{"formula": "NaCl", "case": "(110) slab, 9.9-Å-thick slab", "xc": "r2SCAN+D3(BJ)", "electron affinity [eV]": 1.4, "observed": "NaCl (Fm-3m): electron affinity = 0.5 eV (single crystal, from Ag vacuum threshold minus Ag contact barrier, internal photoemission threshold)"}
{"formula": "WMoO6", "sg": "Pmn21", "case": "sheet, 3 layers", "xc": "LDA", "remark": "doubtful", "electron affinity [eV]": 7.2}
{"formula": "ReNbS₄", "case": "Ta(Nb) in a sheet, x_Ta = 25%", "xc": "PBE", "electron affinity [eV]": 4.3}
{"formula": "CuPt-ordered InP₀.₅As₀.₅", "sg": "R3m", "case": "(112̄0) slab, 6.3-Å-thick slab", "xc": "rSCAN", "electron affinity [eV]": 4.5}